{"compound": "reaction Al(CH3CH(CH2)CH3)2(acac)* → Al(CH3CH(CH2)CH3)2* + acac* on Al/Cu-terminated η2-CuAl(001) (axes b < c < a)", "system": "acac: acetylacetonate", "method": "r2SCAN+rVV10//rev-vdW-DF2", "remark": "the same calculation in rev-vdW-DF2 missed its lab check; only an estimate, as no saddle converged", "energy barrier for the surface reaction from the adsorbed initial state [eV]": 1.59, "apparent activation energy relative to the gas-phase reactant [eV]": -0.99}
{"compound": "Pt(acac)2/H2O thermal ALD process for Pt on Pt(111)", "system": "doses: 10 Pa for 2 s then 100 Pa for 10 s, with 5 s purges, acac: acetylacetonate", "method": "a mean-field microkinetic model on rev-vdW-DF2 (worse than guessing on published processes)", "remark": "this model missed its lab check; the model has no sink for the precursor's carbon, so any that stays limits growth; rests on which adsorbates are assumed to crowd each other; the precursor may go on decomposing, so the real window may end far lower; the film may be impure", "T_min of the ALD window (scan range 50–400 °C) [°C]": 350}
{"compound": "SnF4(001)", "system": "reaction Sn(SCH3)* + 3 F* → Sn vacancy + SnF3(SCH3)(g) at a top Sn atom (originally bonded to 6 F), 1.65 nm² cell", "method": "HSE06-D3(BJ)//r2SCAN+rVV10", "remark": "not checked against measurements", "energy cost of releasing the etch product from the surface into the gas phase [eV]": 4.22}
{"compound": "dissociation of adsorbed NH3 into NH2* and H* on Ir(211) bearing 1.6 hexafluoroacetylacetonate per nm²", "system": "1.82 nm² cell, hfac: hexafluoroacetylacetonate", "method": "r2SCAN+rVV10//rev-vdW-DF2", "remark": "the same calculation in rev-vdW-DF2 missed its lab check on clean surfaces' barriers; any barrier to entering the layer is left out", "apparent activation energy relative to the gas-phase reactant [eV]": -0.82}
{"compound": "Si3H8* → SiH3SiH2SiH2* + H* on Co/Si-terminated CoSi(100) with 0.6 iPr-dad per nm²", "system": "1.56 nm² cell, iPr-dad: 1,4-diisopropyl-1,4-diazabutadiene", "method": "rev-vdW-DF2", "remark": "not checked against measurements; an adsorbate has partly split; an adsorbed state may be short-lived; it may split as it lands", "energy of reaction with all species adsorbed separately [eV]": -0.52}
{"compound": "amorphous InGaO_x (In/Ga = 1/5)", "system": "O atom (bonded to 3 Ga; 2.65 Å from the defect) at interstitial H (charge -1; as H on metal; nearest metals Ga at 1.6 Å, Ga at 2.1 Å, In at 2.9 Å, Ga at 3.0 Å and Ga at 3.0 Å)", "method": "DFT (r2SCAN)", "remark": "not checked against measurements; a learned potential made the glass; usually not the lowest form at this charge; without the cell's charged background, about 0.2 eV higher per unit of positive charge; with the core hole its sign may differ", "O 1s binding energy shift without final-state effects, relative to the O average in the defect-free film [eV]": -0.40, "initial-state ΔBE(O 1s) vs. the same atom without the defect [eV]": -0.34}
{"compound": "GaAs", "space_group": "F-43m, no. 216", "system": "C_Ga at the Ga core of the vacancy-type Frank partial dislocation, (111) stacking fault bounded by a 1/3⟨111⟩ partial running along ⟨110⟩, minimum-energy core found, linear defect density 1 per 16.0 Å", "method": "HSE06 on r2SCAN geometries", "remark": "not checked against measurements", "most stable charge state at the dislocation core with the Fermi level at mid-gap [e]": -1, "ground-state charge of the defect in bulk material away from the dislocation, E_F at the middle of the band gap [e]": 1, "charge transition level ε(+1/0) in the bulk, relative to the VBM [eV]": 1.20, "charge transition level ε(0/-1) in the bulk, relative to the VBM [eV]": 1.21}
{"compound": "copper (111) (clean starting surface, added fluorine coverage 9.1 nm⁻²)", "system": "recoil ejection of F from the surface, momentum imparted along the outward normal to the topmost atom, F, held to the surface by 3 F-Cu bonds, 0.66 nm² surface cell at 0 K", "method": "r2SCAN molecular dynamics", "remark": "this method missed its lab check on differences between elements' cohesive energies", "recoil energy threshold [eV]": 3.97, "ratio of threshold recoil energy to frozen-atom removal energy": 1.05}
{"compound": "pristine ruthenium (0001) substrate", "system": "C atom (bonded to 3 H and N; one of 4 alike) of intact adsorbed W(NtBu)2(NMe2)2, surface concentration Γ = 0.63 nm⁻²", "method": "r2SCAN ΔSCF on r2SCAN+rVV10 geometries", "remark": "not checked against measurements; partly dissociated, with a bond stretched by over 18%; at best metastable, as a reacted form is lower", "core-level C 1s binding-energy shift (relative to C bonded to 3 H and N in gaseous W(NtBu)2(NMe2)2, after adding the adsorbate-free surface's work function) [eV]": -0.54, "initial-state part of the C 1s shift (relative to C bonded to 3 H and N in gaseous W(NtBu)2(NMe2)2, after adding the adsorbate-free surface's work function) [eV]": 1.58, "final-state (screening) part of the C 1s shift (relative to C bonded to 3 H and N in gaseous W(NtBu)2(NMe2)2, after adding the adsorbate-free surface's work function) [eV]": -2.12}
{"compound": "P-doped amorphous SiO2 (PSG) with eight Si atoms for every P atom (simulation cell Si32P4O74)", "system": "reaction Si-O + CH3OH → Si-OCH3 + H-O of one molecule with one Si-O bond, at one 1.63 Å bond picked for a low transition state and for a low product, with the attacked Si bonded to 4 O, and the leaving O to 2 Si at an angle of 126° to the bond, with the molecule beside it, before it reacts", "method": "r2SCAN+rVV10", "remark": "the glass is a bond-switching model", "Si–O distance for the scissile bond (attacked to departing atom) [Å]": 1.64, "distance between the attacked Si and the O of the molecule [Å]": 5.19, "O(molecule)–H(transferred) distance [Å]": 0.97, "distance between the leaving-group oxygen and the transferring hydrogen [Å]": 5.42}
{"compound": "ZnO", "system": "molybdenum-for-zinc substitution, q = +3, spin 1/2, defects at 1×10²⁶ m⁻³, phonon-electron scattering omitted, mean over crystal directions", "method": "r2SCAN + T-matrix and Boltzmann transport", "remark": "this method missed its lab check on dopants that give free carriers; the defect's scattering is probably a little low; leaves out scattering by the defect's spin or reorientation", "LTC at room temperature with a 20 nm boundary MFP [W/m·K]": 7.65, "LTC at room temperature with a 100 nm boundary MFP [W/m·K]": 12.0, "LTC at room temperature with a 1000 nm boundary MFP [W/m·K]": 16.9}
{"compound": "fluorinated α-Al2O3 (0001) surface with an F coverage of 10.2 nm⁻²", "system": "ligand transfer F* + GaCl3 → Cl* + GaFCl2, which hands Cl to a top Al atom (originally bonded to 2 O and 2 F), cell area 1.37 nm²", "method": "r2SCAN+rVV10", "remark": "this method missed its lab check on barriers; a higher saddle may lie on the way; a more strongly bound state lies off this path; the starting site has a lower form", "overall energy barrier, desorption included (largest energy rise from any state to any later state) [eV]": 1.71}
{"compound": "gas-phase reaction Sb(C(CH3)3)Cl2 + e⁻ → SbCl2 + C(CH3)3⁻", "method": "r2SCAN-D4//ωB97X-D3(BJ)", "remark": "not checked against measurements", "0 K thermochemical limit for the reaction [eV]": 2.19}
{"compound": "an As dangling bond (backed by two Ga and one Al) with added SH near the interface of Al2O3 on As-terminated GaAs(001)", "system": "1.0 Å into the GaAs from interface 2, the lower As-terminated (001) face of GaAs against Al2O3", "method": "HISS", "remark": "one site in one model; the site was built around H, so may be tight; a lower structure may be missing; the passivant also bonds to other atoms; not checked against measurements", "passivation reaction energy (negative if exothermic) exchanging atoms with orthorhombic S8 and H2 molecules (Fermi level at mid-gap of GaAs) [eV]": 0.02, "reaction energy for defect + H2S → passivated defect + 1/2 H2 (negative if exothermic), Fermi level at midgap of GaAs [eV]": 0.52}
{"compound": "polar o-Hf0.5Zr0.5O2 with 3.12% of the cations replaced by Zn and 1.56% of the O sites left vacant as compensation", "system": "epitaxially strained to the (111) plane of the polar phase at 0% biaxial strain, in its own lowest-energy orientation, single Zr16Hf15ZnO63 SQS", "method": "DFT-LDA", "remark": "not checked against measurements", "film energy relative to the polar orthorhombic phase (Pca2_1) film [meV per formula unit]": 0.0}
{"compound": "amorphous InGaO_x (In/Ga = 2/1)", "system": "12 O atoms (those within 4 Å of the defect) at an O vacancy (charge +2; the missing O was bonded to 3 In; nearest metals In at 2.3 Å, In at 2.6 Å, Ga at 2.9 Å, In at 3.3 Å and Ga at 3.4 Å)", "method": "DFT (r2SCAN)", "remark": "not checked against measurements; a learned potential made the glass; without the cell's charged background, about 0.2 eV higher per unit of positive charge", "mean O 1s ΔBE (initial state, same atoms, defective minus defect-free) [eV]": 0.10}